First-principles data

Q: What does DFT-r2SCAN give for orthorhombic CoNi2Pd3 (space group Pmmn)?
A: The magnetisation is 0.69 T and the spin polarisation at Fermi level is -61 %.

Q: What does DFT-r2SCAN give for Ag2HfF7 (space group C2/c)?
A: The magnetisation is 0.098 T.